Relaxed structures from a DFT study of interstitial O near the interface of amorphous HfO2 on amorphous InGa3Zn2O8

They can include metastable forms and reference structures, such as a clean host or a free molecule. Learned potentials proposed many of the starting structures, and made any amorphous part.

A periodic cell (Ga30Hf40In10O161Zn20, charge -2), relaxed in r2SCAN:
261
Lattice="11 0 0 0 11 0 0 0 25.96" pbc="T T T"
O 6.187 8.578 0.116
O 3.304 3.71 0.214
Ga 1.716 9.431 0.501
O 1.809 1.77 0.632
O 4.522 0.086 0.715
In 9.521 2.314 0.747
O 4.55 6.021 0.824
Ga 1.544 3.917 0.908
O 0.252 8.301 0.865
O 3.347 8.559 0.899
Zn 3.942 2.025 1.049
O 10.021 5.98 0.962
Zn 6.481 0.864 1.408
O 7.725 10.186 1.41
O 1.758 5.663 1.496
O 7.147 5.701 1.577
Zn 6.986 7.778 1.731
In 9.759 9.814 1.807
Zn 5.463 4.645 1.927
O 5.813 2.699 1.976
O 1.249 10.367 2.016
Ga 0.382 6.752 2.094
Ga 4.418 9.736 2.115
O 10.204 0.976 2.281
Ga 1.304 1.249 2.35
O 8.804 3.538 2.393
Ga 8.849 5.44 2.421
O 8.823 7.881 2.371
In 3.323 6.725 2.461
O 1.017 3.239 2.627
O 3.172 1.682 2.773
O 5.206 8.017 2.826
O 1.558 7.766 3.146
O 5.713 10.972 3.087
Zn 7.218 2.99 3.295
O 4.188 4.882 3.519
O 10.531 5.798 3.512
Ga 1.471 9.554 3.75
O 3.398 9.861 3.698
Zn 3 3.272 3.757
Ga 0.368 4.263 4.033
O 10.258 9.64 3.982
Zn 4.105 0.645 4.1
O 1.176 0.663 4.247
O 8.106 5.933 4.194
In 10.099 0.842 4.435
In 9.029 7.855 4.425
Ga 6.831 10.52 4.428
Ga 5.357 7.863 4.679
O 7.048 8.768 4.818
O 8.075 0.832 4.9
O 3.451 7.062 4.869
O 10.371 3.015 5.001
O 6.585 3.433 5.042
O 1.949 4.468 5.013
Ga 3.631 5.285 5.329
O 3.598 1.979 5.417
Ga 7.156 5.103 5.464
O 5.766 6.317 5.65
O 1.54 9.304 5.655
O 5.856 0.197 5.92
In 1.83 1.099 6.162
Zn 5.046 2.907 6.218
Ga 2.755 8.111 6.2
O 9.698 7.824 6.406
O 4.598 8.639 6.455
O 10.747 0.295 6.594
Ga 7.449 1.088 6.684
Zn 10.886 9.307 6.657
Ga 10.456 3.375 6.782
O 4.178 4.554 6.953
Ga 4.8 10.34 7.138
O 7.87 5.169 7.21
O 0.987 2.556 7.407
O 10.495 5.099 7.356
Zn 5.684 7.131 7.386
O 3.067 10.923 7.44
O 9.05 2.311 7.501
O 6.31 2.275 7.556
Ga 9.091 6.567 7.596
O 2.092 7.364 7.744
O 8.275 10.745 7.776
Ga 9.869 0.66 8.198
O 7.399 7.608 8.232
Zn 0.936 5.861 8.264
In 7.687 3.585 8.633
O 0.43 9.739 8.653
O 5.789 10.395 8.661
Ga 4.224 4.636 8.864
O 4.586 6.616 8.926
Ga 7.456 9.391 8.856
Ga 2.208 10.259 8.943
Zn 1.792 2.639 9.055
Zn 5.476 1.495 9.184
O 3.79 2.826 9.183
O 10.199 6.887 9.187
Ga 2.879 7.338 9.49
O 2.381 5.421 9.623
O 3.483 9.125 9.638
O 6.045 4.575 9.663
O 1.97 0.729 9.978
O 9.902 0.993 10.022
O 7.194 2.017 10.043
Ga 10.728 8.657 10.003
O 8.956 9.302 10.116
In 6.338 6.626 10.218
O 8.875 4.141 10.396
O 6.448 8.809 10.497
Ga 9.571 5.848 10.648
O 1.339 7.799 10.614
Ga 4.895 9.874 10.696
O 4.872 0.7 10.825
O 1.136 3.103 10.78
Ga 8.305 0.92 11.011
Zn 0.488 0.435 11.127
In 3.317 1.963 11.237
O 8.172 6.834 11.186
Ga 1.839 4.759 11.449
Zn 7.168 3.472 11.478
O 3.554 4.002 11.7
O 10.977 5.307 11.676
Ga 7.982 8.78 11.694
O 5.06 6.69 11.876
O 0.08 9.592 11.854
In 10.229 3.147 12.014
O 7.727 10.653 12.206
O 4.563 9.386 12.418
O 8.29 2.111 12.478
Ga 4.722 5.067 12.545
Ga 1.125 8.024 12.498
O 10.91 1.28 12.775
O 2.113 6.3 12.834
O 2.734 0.891 12.91
O 6.249 4.148 12.946
Zn 5.705 8.049 13.215
O 1.262 3.703 13.312
O 10.581 7.389 13.396
O 7.611 8.207 13.381
Zn 10.336 10.412 13.449
Zn 3.447 10.203 13.634
O 9.682 4.21 13.792
Hf 0.242 5.508 13.875
O 2.092 8.611 14.049
Hf 7.375 0.801 14.077
Hf 1.483 1.9 14.097
O 4.317 5.239 14.392
Zn 8.895 7.375 14.561
O 5.676 2.03 14.669
Hf 3.164 6.912 14.724
O 8.907 10.685 14.72
Hf 5.8 4.026 15.024
O 4.897 7.938 14.97
O 0.549 10.891 15.026
O 6.101 10.609 15.231
O 8.386 2.134 15.322
O 1.653 5.645 15.378
O 2.935 2.393 15.464
O 3.289 10.551 15.517
O 7.382 5.064 15.557
O 10.074 5.941 15.607
O 0.23 2.333 15.668
Hf 9.188 4.04 15.828
Hf 9.9 0.876 16.094
Hf 4.567 0.992 16.09
Hf 1.524 9.483 16.137
O 7.917 7.868 16.162
Hf 6.139 8.87 16.436
O 2.655 7.682 16.596
O 10.962 8.124 16.67
O 5.405 3.985 16.992
Hf 1.801 3.053 17.117
O 10.964 4.168 17.092
Hf 0.686 6.241 17.104
O 5.46 7.2 17.549
O 10.123 10.398 17.453
O 5.924 1.219 17.551
O 8.449 4.295 17.695
Hf 9.111 8.513 17.733
O 3.485 1.92 17.836
Hf 6.867 5.65 17.787
O 2.112 10.124 17.85
O 9.48 1.853 17.853
O 4.907 9.734 17.887
O 7.478 9.732 17.869
O 2.175 4.867 18.025
Hf 3.643 8.111 18.438
O 1.032 1.821 18.46
O 8.225 6.876 18.676
Hf 5.258 2.869 18.762
Hf 10.067 3.666 18.928
O 10.736 5.814 18.919
O 1.617 7.567 18.99
Hf 9.997 0.409 19.235
Hf 6.38 10.982 19.21
Hf 2.67 0.533 19.264
O 6.136 4.768 19.411
O 10.093 8.515 19.528
O 3.8 6.483 19.648
O 6.912 2.131 19.703
O 4.62 0.966 19.911
Hf 1.723 5.663 19.955
O 3.226 9.476 20.043
O 0.728 10.844 20.139
O 8.302 10.835 20.116
O 8.845 4.565 20.224
O 0.707 3.926 20.344
O 9.886 2.078 20.397
O 4.194 3.506 20.389
Hf 9.426 6.546 20.486
Hf 0.906 8.831 20.532
O 6.072 9.787 20.9
O 2.387 1.674 20.985
Hf 7.484 3.398 21.186
Hf 4.665 5.398 21.192
O 0.369 6.869 21.282
O 7.991 7.72 21.307
Hf 0.566 2.19 21.501
O 2.611 5.686 21.757
Hf 4.305 9.1 21.857
Hf 8.021 9.68 21.854
Hf 4.159 2.073 21.987
O 6.542 4.985 21.999
O 5.212 7.242 22.013
O 10.106 9.474 21.982
O 2.242 8.523 22.103
O 6.178 2.171 22.35
O 9.1 5.712 22.426
O 4.143 0.019 22.464
O 8.63 2.953 22.781
O 4.143 4.017 22.848
O 0.595 0.697 22.93
Hf 7.234 6.716 22.971
Hf 1.62 6.88 23.145
O 0.455 3.259 23.177
O 7.166 8.732 23.522
O 8.487 10.958 23.471
Hf 9.856 4.38 23.829
Hf 10.517 10.245 23.834
O 3.167 1.796 23.953
O 4.197 9.008 24.01
O 0.466 8.384 24.137
Hf 7.24 2.119 24.168
O 0.184 5.885 24.23
O 3.114 6.371 24.416
O 5.993 0.386 24.482
O 5.806 6.125 24.501
Hf 3.973 10.98 24.518
Hf 1.134 1.779 24.701
Hf 4.333 4.593 24.71
O 8.426 6.383 24.703
O 5.977 3.463 24.993
O 1.97 10.557 25.042
O 8.571 3.622 25.203
Hf 7.429 10.051 25.242
O 10.501 0.776 25.305
Hf 10.123 7.275 25.334
O 9.299 9.197 25.334
Hf 4.601 7.559 25.382
O 0.147 3.468 25.691
Zn 7.271 5.065 25.705
O 7.824 1.218 25.931

A periodic cell (Ga30Hf40In10O161Zn20, charge -1, net moment 1 μB), relaxed in r2SCAN:
261
Lattice="11 0 0 0 11 0 0 0 25.96" pbc="T T T"
Zn 7.007 5.337 0.014
O 6.31 8.571 0.202
O 1.772 1.422 0.444
O 4.238 10.956 0.536
Zn 3.857 1.895 0.61
Ga 1.824 9.329 0.568
Ga 0.814 4.452 0.672
O 4.498 5.854 0.676
O 0.458 8.106 0.855
O 3.485 8.476 0.91
O 10.384 5.756 1.013
In 9.066 2.568 1.086
Zn 6.752 0.837 1.518
In 9.902 10.003 1.73
O 1.961 5.557 1.77
O 7.159 5.71 1.883
Zn 7.07 7.893 1.881
O 1.119 10.386 1.934
Ga 4.388 9.801 2.062
Ga 1.179 1.37 2.22
O 7.096 2.6 2.257
O 0.824 3.299 2.269
Ga 0.68 6.841 2.276
O 8.971 7.735 2.279
O 7.909 10.315 2.293
O 10.146 1.139 2.351
O 3.222 2.029 2.394
In 3.623 6.688 2.527
Ga 8.969 5.767 2.579
O 9.307 3.922 2.787
Zn 6.088 4.243 2.793
O 5.6 0.09 2.861
Zn 2.722 3.814 2.864
O 5.272 8.101 2.921
O 1.898 7.941 3.08
O 4.334 4.798 3.485
O 10.726 6.035 3.643
O 3.37 10.153 3.566
Ga 1.558 9.669 3.739
Zn 4.095 0.975 3.809
Ga 0.07 4.171 3.802
O 10.43 9.669 3.923
Zn 8.16 2.808 3.991
Ga 7.048 10.607 3.967
O 1.27 0.844 4.135
O 8.309 6.135 4.384
In 9.224 8.008 4.469
In 10.216 0.748 4.569
O 1.813 4.107 4.684
Ga 5.642 8.027 4.737
O 7.26 8.94 4.751
O 8.142 0.922 4.913
O 6.67 3.737 4.853
O 3.283 6.698 4.911
O 10.212 3.006 5.042
O 3.817 2.104 5.292
Ga 3.386 4.915 5.257
O 5.834 0.135 5.558
Ga 7.26 5.306 5.567
O 1.609 9.273 5.599
O 5.883 6.488 5.674
In 1.998 1.485 6.012
Zn 5.278 2.986 6.088
Ga 2.709 7.931 6.07
O 4.539 8.647 6.25
O 9.757 8.021 6.494
O 10.956 0.443 6.628
Ga 7.236 0.687 6.677
Ga 10.565 3.533 6.782
Zn 0.079 9.395 6.765
Ga 4.71 10.401 6.815
O 4.213 4.51 6.876
O 10.603 5.305 7.177
O 3.081 0.088 7.324
O 1.225 2.902 7.302
O 7.978 5.205 7.272
O 6.486 2.234 7.406
Zn 5.607 7.238 7.388
Ga 9.175 6.657 7.58
O 2.076 7.439 7.732
O 8.471 10.737 7.715
O 9.363 2.522 7.75
Ga 9.947 0.794 8.196
O 7.399 7.644 8.189
O 5.982 10.538 8.163
Zn 0.96 5.909 8.296
In 7.753 3.563 8.627
O 0.5 9.813 8.688
Ga 4.248 4.638 8.788
Ga 7.508 9.424 8.768
Ga 2.288 10.373 8.844
O 4.569 6.642 8.891
Zn 5.501 1.492 9.033
Zn 1.789 2.675 9.047
O 3.834 2.831 9.147
O 10.228 6.914 9.218
Ga 2.883 7.4 9.448
O 3.547 9.193 9.524
O 6.063 4.599 9.556
O 2.393 5.452 9.603
O 1.996 0.793 9.95
O 7.17 2.024 10.026
Ga 10.763 8.713 10.01
O 9.918 0.991 10.067
In 6.363 6.646 10.124
O 8.964 9.332 10.096
O 6.42 8.912 10.364
O 8.855 4.172 10.463
O 4.874 0.638 10.639
O 1.399 7.857 10.608
Ga 9.56 5.882 10.67
O 1.114 3.149 10.759
Ga 4.841 9.839 10.756
Ga 8.29 0.923 10.992
Zn 0.529 0.464 11.125
O 8.148 6.887 11.148
In 3.412 1.98 11.175
Ga 1.847 4.797 11.422
Zn 7.198 3.477 11.502
Ga 7.941 8.825 11.636
O 3.56 4.025 11.661
O 10.982 5.348 11.683
O 5.135 6.701 11.83
O 0.106 9.619 11.837
In 10.253 3.134 11.993
O 7.651 10.68 12.185
O 8.328 2.096 12.473
Ga 4.746 5.085 12.495
Ga 1.151 8.051 12.493
O 4.534 9.356 12.454
O 0.019 1.303 12.817
O 2.115 6.337 12.824
O 2.873 0.968 12.909
O 6.203 4.083 12.953
Zn 5.721 8.018 13.233
O 1.31 3.76 13.316
O 7.613 8.254 13.337
O 10.595 7.435 13.401
Zn 10.378 10.426 13.445
Zn 3.459 10.232 13.678
O 9.71 4.185 13.786
Hf 0.225 5.535 13.86
Hf 7.396 0.801 14.078
Hf 1.608 1.99 14.077
O 2.112 8.633 14.059
O 4.276 5.261 14.332
Zn 8.924 7.511 14.543
O 5.718 2.008 14.699
Hf 3.15 6.922 14.717
O 8.912 10.683 14.704
Hf 5.667 3.998 15.04
O 4.893 7.941 14.977
O 0.486 10.748 15.053
O 8.466 2.136 15.31
O 6.109 10.608 15.284
O 1.621 5.673 15.364
O 3.06 2.501 15.486
O 7.254 5.057 15.549
O 3.267 10.614 15.546
O 10.019 5.969 15.584
O 0.441 2.156 15.734
Hf 9.065 4.116 15.774
Hf 9.933 0.85 16.089
Hf 4.592 1.001 16.135
O 7.907 7.916 16.142
Hf 1.526 9.443 16.156
Hf 6.112 8.863 16.465
O 2.654 7.661 16.607
O 10.946 8.108 16.71
O 5.361 3.901 17.023
O 10.897 4.108 17.017
Hf 0.635 6.203 17.087
Hf 1.795 2.998 17.151
O 10.039 10.381 17.492
O 5.921 1.195 17.642
O 5.407 7.168 17.558
O 8.371 4.264 17.68
Hf 6.766 5.609 17.817
Hf 9.078 8.48 17.761
O 9.468 1.83 17.866
O 3.449 1.871 17.888
O 4.879 9.701 17.947
O 7.427 9.668 17.949
O 2.108 10.088 17.879
O 2.114 4.838 18.023
O 0.98 1.786 18.533
Hf 3.599 8.076 18.46
O 8.16 6.825 18.673
Hf 5.228 2.826 18.843
Hf 9.981 3.638 18.873
O 10.66 5.761 18.878
O 1.565 7.516 19.003
Hf 10.013 0.419 19.243
Hf 2.622 0.488 19.314
Hf 6.35 10.922 19.271
O 5.979 4.769 19.413
O 10.035 8.421 19.568
O 3.748 6.465 19.723
O 6.861 2.086 19.853
O 4.573 0.92 19.98
Hf 1.693 5.641 19.952
O 3.19 9.406 20.093
O 0.717 10.774 20.128
O 8.322 10.791 20.142
O 8.748 4.487 20.227
O 0.633 3.92 20.298
Hf 9.385 6.438 20.448
O 9.771 2.078 20.476
O 4.125 3.44 20.466
Hf 0.856 8.78 20.588
O 2.292 1.658 21.04
O 6.105 9.707 20.958
Hf 4.634 5.311 21.236
O 0.303 6.76 21.288
O 8.01 7.614 21.334
Hf 7.567 3.236 21.357
Hf 0.479 2.295 21.516
O 2.543 5.573 21.791
Hf 4.319 9.003 21.836
Hf 8.171 9.561 21.788
O 10.261 9.447 21.945
Hf 4.07 2.014 22.032
O 6.535 4.852 21.995
O 5.26 7.139 22.029
O 2.186 8.408 22.176
O 4.068 10.927 22.43
O 6.079 2.147 22.513
O 9.013 5.57 22.479
O 0.503 0.818 23.007
O 4.147 4.011 22.981
Hf 7.201 6.579 22.964
O 8.468 2.824 23.119
Hf 1.5 6.739 23.145
O 0.238 3.399 23.154
O 7.217 8.616 23.504
O 8.652 10.702 23.475
O 3.023 1.68 23.932
Hf 10.674 10.187 23.885
Hf 9.557 4.381 24.046
O 4.338 8.908 23.964
O 0.171 8.189 24.052
Hf 6.828 2.159 24.433
O 0.132 5.749 24.433
O 3.061 6.461 24.422
O 5.93 0.265 24.482
O 5.806 5.983 24.506
Hf 3.776 10.811 24.456
Hf 1.02 2.045 24.644
O 8.438 6.287 24.819
Hf 3.963 4.574 24.866
O 1.883 10.08 24.863
Hf 7.412 9.951 25
O 7.968 3.705 25.424
Hf 4.675 7.503 25.379
O 10.739 0.62 25.467
O 5.187 2.958 25.488
O 2.198 3.837 25.472
Hf 10.116 7.249 25.486
O 10.58 3.305 25.693
O 9.3 9.266 25.672
O 7.862 1.001 25.891

A periodic cell (Ga30Hf40In10O161Zn20, charge +1, net moment 1 μB), relaxed in HSE06:
261
Lattice="11 0 0 0 11 0 0 0 25.96" pbc="T T T"
O 6.196 8.426 0.035
Ga 0.887 4.846 0.145
O 0.647 1.327 0.393
Ga 1.797 9.398 0.547
O 4.224 10.957 0.632
Zn 4.521 1.869 0.76
O 4.473 5.838 0.811
O 10.285 5.876 0.909
O 0.393 8.197 0.858
O 3.396 8.467 0.92
In 9.793 2.436 1.125
O 7.837 9.826 1.252
O 1.796 5.533 1.649
Zn 7.467 0.635 1.671
O 7.221 5.877 1.691
Zn 7.099 7.974 1.765
In 9.892 9.727 1.811
O 1.103 10.392 1.975
Ga 1.404 1.286 2.146
O 5.773 2.929 2.127
Ga 4.494 9.76 2.069
O 3.151 2.019 2.175
Zn 5.623 4.99 2.238
Ga 0.473 6.796 2.23
O 0.626 3.016 2.397
O 9.039 7.736 2.399
O 9.439 0.801 2.484
O 6.9 2.402 2.469
In 3.385 6.815 2.524
O 9.095 3.807 2.608
Ga 8.922 5.685 2.551
Zn 2.581 3.841 2.718
O 5.802 0.046 2.901
O 5.208 8.068 2.878
O 1.673 7.882 3.121
O 4.117 4.937 3.433
O 3.383 10.143 3.497
O 10.617 5.852 3.576
Zn 4.023 0.988 3.694
Ga 0.088 4.082 3.838
Ga 1.541 9.66 3.758
O 10.348 9.592 3.971
O 1.202 0.766 4.109
Zn 8.184 2.983 4.129
O 8.181 6.056 4.325
Ga 6.761 10.706 4.419
In 10.136 0.663 4.538
In 9.079 7.945 4.528
O 1.807 4.189 4.604
O 7.133 8.941 4.646
Ga 5.489 7.969 4.718
O 3.341 6.866 4.921
O 8.08 0.961 4.974
O 10.108 2.998 5.02
O 6.655 3.622 5.064
Ga 3.328 5.043 5.213
O 3.725 1.981 5.252
Ga 7.171 5.261 5.594
O 1.617 9.322 5.607
O 5.857 6.501 5.706
O 5.873 0.248 5.926
In 1.945 1.303 6.028
Zn 5.112 2.942 6.129
Ga 2.739 8.027 6.156
O 4.558 8.718 6.302
O 9.73 7.918 6.483
O 10.824 0.331 6.578
Zn 0.042 9.309 6.741
Ga 7.43 1.056 6.795
Ga 10.43 3.419 6.81
O 4.067 4.523 6.832
Ga 4.737 10.402 7.078
O 1.045 2.675 7.295
O 7.926 5.207 7.292
O 10.525 5.162 7.29
O 3.034 0.035 7.386
Zn 5.624 7.264 7.426
O 6.324 2.319 7.552
O 9.095 2.336 7.587
Ga 9.106 6.63 7.642
O 2.017 7.455 7.737
O 8.326 10.748 7.785
Ga 9.915 0.656 8.209
O 7.387 7.658 8.214
Zn 0.9 5.91 8.304
O 5.799 10.421 8.55
In 7.676 3.608 8.683
O 0.412 9.819 8.684
Ga 4.189 4.666 8.771
Ga 7.439 9.416 8.85
O 4.525 6.666 8.886
Ga 2.209 10.355 8.901
Zn 1.759 2.668 9.02
O 3.756 2.87 9.145
Zn 5.458 1.542 9.169
O 10.189 6.902 9.227
O 5.99 4.638 9.545
Ga 2.839 7.397 9.462
O 2.362 5.462 9.595
O 3.46 9.187 9.573
O 1.941 0.793 9.966
O 9.898 0.995 10.037
Ga 10.719 8.7 10.031
O 7.164 2.056 10.086
O 8.935 9.324 10.123
In 6.303 6.637 10.187
O 8.846 4.165 10.443
O 6.404 8.839 10.46
O 1.338 7.831 10.609
Ga 9.537 5.869 10.691
Ga 4.848 9.88 10.694
O 4.817 0.695 10.752
O 1.099 3.157 10.752
Ga 8.296 0.937 11.006
Zn 0.481 0.45 11.139
In 3.315 1.994 11.197
O 8.123 6.863 11.158
Ga 1.831 4.804 11.407
Zn 7.248 3.474 11.573
O 3.524 4.013 11.684
O 10.959 5.325 11.695
Ga 7.931 8.813 11.668
O 0.085 9.597 11.845
O 5.077 6.661 11.866
In 10.281 3.138 12.036
O 7.67 10.689 12.195
O 4.508 9.359 12.395
O 8.371 2.095 12.493
Ga 4.72 5.044 12.525
Ga 1.131 8.028 12.497
O 0 1.288 12.828
O 2.099 6.312 12.816
O 2.823 0.949 12.917
O 6.214 4.099 12.978
Zn 5.687 8.043 13.187
O 1.278 3.72 13.332
O 10.587 7.403 13.409
O 7.589 8.247 13.355
Zn 10.386 10.408 13.462
Zn 3.44 10.216 13.629
O 9.706 4.186 13.812
Hf 0.243 5.514 13.871
Hf 7.417 0.788 14.083
Hf 1.583 1.948 14.097
O 2.105 8.604 14.055
O 4.29 5.226 14.367
Zn 8.918 7.472 14.513
O 5.738 2.006 14.714
Hf 3.176 6.908 14.701
O 8.921 10.663 14.719
Hf 5.72 3.994 15.046
O 4.919 7.918 14.964
O 0.516 10.747 15.059
O 8.488 2.113 15.329
O 6.123 10.597 15.261
O 1.658 5.665 15.358
O 3.053 2.439 15.496
O 3.284 10.573 15.525
O 7.315 5.028 15.601
O 10.076 5.923 15.618
O 0.438 2.143 15.765
Hf 9.125 4.07 15.805
Hf 9.949 0.82 16.096
Hf 4.609 0.956 16.108
O 7.959 7.861 16.146
Hf 1.568 9.429 16.149
Hf 6.169 8.834 16.41
O 2.708 7.654 16.591
O 10.997 8.078 16.712
O 5.407 3.931 17.037
O 10.957 4.079 17.05
Hf 0.676 6.168 17.07
Hf 1.837 2.953 17.152
O 5.489 7.166 17.547
O 10.103 10.354 17.494
O 5.959 1.187 17.605
O 8.444 4.25 17.726
Hf 9.135 8.461 17.733
Hf 6.847 5.595 17.797
O 3.503 1.835 17.881
O 9.538 1.809 17.875
O 4.941 9.694 17.893
O 7.487 9.66 17.884
O 2.157 10.045 17.898
O 2.175 4.795 18.003
Hf 3.688 8.057 18.416
O 1.061 1.737 18.568
O 8.243 6.814 18.681
Hf 5.285 2.807 18.79
Hf 10.057 3.62 18.897
O 10.758 5.726 18.91
O 1.663 7.477 18.982
Hf 10.082 0.395 19.238
Hf 6.407 10.899 19.184
Hf 2.68 0.457 19.304
O 6.087 4.73 19.425
O 10.134 8.39 19.539
O 3.841 6.419 19.65
O 6.915 2.069 19.802
Hf 1.784 5.588 19.905
O 4.636 0.902 19.981
O 3.282 9.385 20.076
O 8.362 10.773 20.089
O 0.781 10.75 20.172
O 0.742 3.863 20.317
O 8.876 4.494 20.295
O 9.879 2.047 20.448
O 4.195 3.402 20.421
Hf 9.462 6.473 20.438
Hf 0.965 8.733 20.487
O 6.139 9.698 20.883
O 2.382 1.547 21.135
Hf 4.744 5.293 21.139
Hf 7.598 3.233 21.277
O 0.409 6.754 21.267
O 8.056 7.642 21.329
Hf 0.582 2.245 21.503
O 2.671 5.562 21.728
Hf 4.384 9.001 21.839
Hf 8.088 9.599 21.76
O 10.254 9.428 21.906
Hf 4.232 1.96 21.965
O 6.627 4.876 21.987
O 5.286 7.134 22
O 2.292 8.402 22.11
O 6.232 2.119 22.521
O 9.121 5.701 22.538
O 4.267 10.922 22.512
O 8.708 2.748 22.916
O 4.23 3.92 22.881
Hf 7.212 6.651 22.942
Hf 1.642 6.741 23.043
O 0.51 3.423 23.114
O 0.423 0.913 23.227
O 7.084 8.707 23.415
O 8.635 10.724 23.44
Hf 10.657 10.12 23.693
Hf 9.704 4.287 23.812
O 3.192 1.669 24.041
O 0.379 8.191 23.954
O 4.228 8.868 23.994
Hf 7.127 2.181 24.404
O 3.088 6.308 24.412
O 0.303 5.768 24.477
O 5.761 5.942 24.504
Hf 3.929 10.798 24.522
O 6.114 0.286 24.74
Hf 1.287 2.132 24.662
Hf 4.146 4.469 24.723
O 8.385 6.782 24.772
O 1.916 10.303 24.938
O 8.029 3.973 24.969
Hf 7.496 9.844 25.061
Hf 10.19 7.347 25.339
O 5.433 2.998 25.407
Hf 4.581 7.435 25.386
O 9.599 9.406 25.396
O 10.688 3.487 25.526
O 2.352 3.788 25.471
Zn 7.246 5.501 25.782
O 8.241 1.393 25.948
